Calculated properties

Calculations on the (0001) surface of rhombohedral In2O3 (4.8 Å film) with HSE06@PBE yield a calculated band gap of 2.7 eV. In the lab, bulk In2O3 (corundum (α), R-3c) shows an optical gap of 3.7 eV.

With HSE06@PBE, we obtain for a neutral As-on-Sb antisite (site 3 of 3) in AsSb3Se3Te3 (space group Cm) (30-atom cell) a calculated gap between filled and empty levels of 0.112 eV.

Calculations on neutral antisite Nb on the Al sublattice (Nb_Al) in AlNbRu2 (space group Fm-3m) (32-atom cell) with r²SCAN yield a mean outward shift of the defect site's first shell of neighbours of 0.008 Å and a largest shift of a host atom of 0.037 Å.

Calculations on HfSSe (space group P-3m1) with HSE03 yield a calculated widest gap near the Fermi level of 0.658 eV and a calculated gap between filled and empty levels of 0.658 eV.

Calculations on the (1 0 0) surface of GePbSSe (space group Pmn21) (8.1 Å film) with HSE yield an ionization energy of 5.0 eV.

Calculations on In substituting for Ag in WMoAgAl5 (space group P4/mmm) (1 in 4) with GGA-PBE (remark: doubtful: the average over energy may be far from the value at the Fermi level itself, and can even change the other way) yield a density of states within about 0.4 eV of the Fermi level of 0.285 states/eV per atom.

Calculations on the (0 0 1) surface of NiRuSi2 (space group P21) (9.1 Å film) with PW91 yield a calculated band gap of 0.0 eV.

With PBE0@PBE, we obtain for a sheet of W2S3Se (space group P2/m) (2 layers) an ionization energy of 5.5 eV.